At the r²SCAN+rVV10 level, RbPdTlAs2 [Cmcm] shows a density of 6.57 g/cm3, an energy above the convex hull of competing phases of 29 meV/atom and an atomisation energy per atom of 3.13 eV/atom. At the r2SCAN level, SrIrH7 [P212121] shows a density of 5.47 g/cm3, an energy above the convex hull of competing phases of -16 meV/atom and an atomisation energy per atom of 3.25 eV/atom. At the r2SCAN level, Ga3AsS2 [P3m1] shows a density of 4.25 g/cm3, an energy above the convex hull of competing phases of 71 meV/atom and an atomisation energy per atom of 3.48 eV/atom. At the r²SCAN+rVV10 level, CaCuP [P63/mmc] shows a density of 4.11 g/cm3, an energy above the convex hull of competing phases of -125 meV/atom and an atomisation energy per atom of 4.30 eV/atom. According to r2SCAN, HgF2 [Fm-3m] has a density of 9.28 g/cm3 and an atomisation energy per atom of 2.35 eV/atom. Experimentally, it has a cohesive energy of 2.25 eV per atom (heats of formation). At the r2SCAN level, KPt6B4 [P-3m1] shows a density of 12.06 g/cm3, an energy above the convex hull of competing phases of 85 meV/atom, an atomisation energy per atom of 5.70 eV/atom and a density of states at the Fermi energy of 0.57 per eV per atom. According to rev-vdW-DF2, ScOCl [Pmmn] has a density of 2.87 g/cm3 and an energy above the convex hull of competing phases of 14 meV/atom. At the r²SCAN+rVV10 level, Rb2AgBiBr6 [I4/m] shows a density of 4.74 g/cm3, an energy above the convex hull of competing phases of 3 meV/atom and an atomisation energy per atom of 2.88 eV/atom. According to r2SCAN, BaZnSi2O6 [Pmmm] has a density of 6.01 g/cm3 and an atomisation energy per atom of 5.32 eV/atom. At the r²SCAN+rVV10 level, BiSeI [Pnma] shows a density of 6.75 g/cm3, an energy above the convex hull of competing phases of 56 meV/atom and an atomisation energy per atom of 2.67 eV/atom. Measurements on it find a density of 7.16 g/cm³ (298 K, X-ray). According to r²SCAN+rVV10, YCl3 [C2/m] has a density of 2.71 g/cm3 and an atomisation energy per atom of 4.75 eV/atom. When it is measured, the density is 2.61 g/cm³ (monoclinic, 298 K, X-ray density) and the cohesive energy is 4.64 eV per atom (heats of formation). At the r2SCAN level, CuSeS [P213] shows a density of 5.47 g/cm3, an energy above the convex hull of competing phases of 53 meV/atom, an atomisation energy per atom of 3.26 eV/atom and a density of states at the Fermi energy of 0.53 per eV per atom.